Simulation summary

Pb2SnS3 [Immm, No. 71], +1% biaxial strain parallel to (010)
functional: BLYP
strain-induced change in total energy: 1.935 meV/atom
average in-plane stress (tensile positive): 1.105 GPa

CdHgSTe [Pmm2, No. 25], +1.6% biaxial strain parallel to (001)
functional: Stillinger-Weber (force field)
strain-induced change in total energy: 2.777 meV/atom
average in-plane stress (tensile positive): 0.962 GPa

KRb3Sr4Bi4 [I4mm, No. 107], +1.2% biaxial strain parallel to (001)
functional: GGA-PBEsol
strain-induced change in total energy: 0.813 meV/atom
average in-plane stress (tensile positive): 0.231 GPa

Cd3ZnSeTe3 [R3m, No. 160], (10-10)-plane biaxial strain: -2.25%, cell clamped out of plane
functional: optB88-vdW
strain-induced change in total energy: 10.05 meV/atom
average in-plane stress (tensile positive): -2.257 GPa

LiAg3I4 [I-42m, No. 121], +1% biaxial strain parallel to (001)
functional: r²SCAN
strain-induced change in total energy: 0.302 meV/atom
average in-plane stress (tensile positive): 0.137 GPa

Cs3K2AuSb2 [R-3m, No. 166], -1.2% biaxial strain parallel to (0001)
functional: GGA-PBEsol
strain-induced change in total energy: 1.527 meV/atom
average in-plane stress (tensile positive): -0.528 GPa

MnRh2Al3 [P4/mmm], +3% biaxial strain in the (110) plane, other dimensions held
functional: MACE-MPA-0 (machine-learned potential)
strain-induced change in total energy: 22.00 meV/atom
average in-plane stress (tensile positive): 8.218 GPa

TiO2(B), uniaxial ε_[010] = +1%, ε⊥ = 0
functional: TM
strain-induced change in total energy: 0.988 meV/atom
uniaxial normal stress (compression negative): 3.285 GPa

Ti2Ru3Al [P4/mmm, No. 123], +3.6% biaxial strain parallel to (001)
functional: SevenNet-l3i5 (machine-learned potential)
strain-induced change in total energy: 42.62 meV/atom
average in-plane stress (tensile positive): 12.53 GPa

GaAlBAs3 [P3m1, No. 156], -3% biaxial strain parallel to (0001)
functional: SOGGA11
strain-induced change in total energy: 19.72 meV/atom
average in-plane stress (tensile positive): -5.244 GPa

KCuCl2 [R-3m, No. 166], -1% biaxial strain parallel to (0001)
functional: GGA-PBEsol
strain-induced change in total energy: 0.353 meV/atom
average in-plane stress (tensile positive): -0.100 GPa

Al4NAs3 [Amm2, No. 38], +1% biaxial strain parallel to (010)
functional: GGA-PBEsol
strain-induced change in total energy: 1.718 meV/atom
average in-plane stress (tensile positive): 1.430 GPa

Ga3AlAs2Sb2 [Pmm2], +0.8% biaxial strain in the (100) plane
functional: GGA-PBEsol
strain-induced change in total energy: 1.190 meV/atom
average in-plane stress (tensile positive): 0.819 GPa

Ga3Al2PAs4 [R3m, No. 160], uniaxial strain ∥ [11-20]: -1.6%
functional: GGA-PBEsol
strain-induced change in total energy: 2.079 meV/atom
uniaxial normal stress (compression negative): -1.889 GPa

beta-Y2Si2O7, +2% biaxial strain parallel to (001)
functional: GGA-PBEsol
strain-induced change in total energy: 6.471 meV/atom
average in-plane stress (tensile positive): 3.967 GPa

Mg3CdS4 [P-43m, No. 215], uniaxial strain ∥ [001]: -0.75%
functional: GGA-PBEsol
strain-induced change in total energy: 0.120 meV/atom
uniaxial normal stress (compression negative): -0.202 GPa

Ba3Au2Zn2As4 [P-3m1, No. 164], uniaxial strain ∥ [1-100]: +3%
functional: SevenNet-l3i5 (machine-learned potential)
strain-induced change in total energy: 4.550 meV/atom
uniaxial normal stress (compression negative): 1.768 GPa

ScInZnSe3 [Cmcm], +2% biaxial strain in the (010) plane, other dimensions held
functional: r²SCAN+rVV10
strain-induced change in total energy: 6.163 meV/atom
average in-plane stress (tensile positive): 1.963 GPa

Ta2W4Mo [R-3m, No. 166], uniaxial ε_[0001] = +1.6%, ε⊥ = 0
functional: EAM (force field)
strain-induced change in total energy: 5.294 meV/atom
uniaxial normal stress (compression negative): 6.353 GPa

RbCaH2F [P4/mmm, No. 123], uniaxial strain ∥ [100]: -0.8%
functional: r²SCAN
strain-induced change in total energy: 0.204 meV/atom
uniaxial normal stress (compression negative): -0.458 GPa

Cr2Co [Fd-3m, No. 227], -1.5% biaxial strain parallel to (111)
functional: r²SCAN
strain-induced change in total energy: 7.080 meV/atom
average in-plane stress (tensile positive): -6.726 GPa

ScAuGe [F-43m], -0.8% uniaxial strain along [111]
functional: PET-OMAD-S (machine-learned potential)
strain-induced change in total energy: 0.609 meV/atom
uniaxial normal stress (compression negative): -1.205 GPa

InGaAl3P5 [Imm2], +0.5% biaxial strain in the (001) plane
functional: GGA-PBEsol
strain-induced change in total energy: 0.394 meV/atom
average in-plane stress (tensile positive): 0.590 GPa

Ni2AgCuIn2 [P3m1, No. 156], -2% biaxial strain parallel to (11-20)
functional: HSEsol
remark: doubtful
strain-induced change in total energy: 7.604 meV/atom

Sc2InN3 [P-3m1, No. 164], uniaxial ε_[0001] = +1%, ε⊥ = 0
functional: PET-OMat-S (machine-learned potential)
strain-induced change in total energy: 1.279 meV/atom
uniaxial normal stress (compression negative): 3.434 GPa

SrAl4S7 [C2/c, No. 15], uniaxial strain ∥ [010]: +1%
functional: GGA-PBEsol
strain-induced change in total energy: 0.388 meV/atom
uniaxial normal stress (compression negative): 0.517 GPa

LiSO3F [C2/m, No. 12], -1.5% biaxial strain parallel to (001)
functional: CHGNet 0.3.0+D3(BJ) (machine-learned potential)
strain-induced change in total energy: 0.755 meV/atom
average in-plane stress (tensile positive): -0.694 GPa

CdHg2Zn2Se5 [R3m, No. 160], (0001)-plane biaxial strain: +3.6%, cell clamped out of plane
functional: PET-OMAD-S (machine-learned potential)
strain-induced change in total energy: 23.43 meV/atom
average in-plane stress (tensile positive): 3.709 GPa

In5PAs4 [I-4m2, No. 119], -1.2% biaxial strain parallel to (001)
functional: DFT-LDA
strain-induced change in total energy: 1.984 meV/atom
average in-plane stress (tensile positive): -1.000 GPa

CsKLi2ZrSe4 [P2, No. 3], uniaxial strain ∥ [100]: -1%
functional: GGA-PBEsol
strain-induced change in total energy: 0.281 meV/atom
uniaxial normal stress (compression negative): -0.305 GPa

BN [F-43m], +1.2% uniaxial strain along [001]
functional: PBEsol+D3
strain-induced change in total energy: 1.962 meV/atom
uniaxial normal stress (compression negative): 8.953 GPa

Sn3S4Se2 [C2/m, No. 12], uniaxial strain ∥ [010]: -1.5%
functional: r²SCAN+D3(BJ)
strain-induced change in total energy: 2.048 meV/atom
uniaxial normal stress (compression negative): -1.816 GPa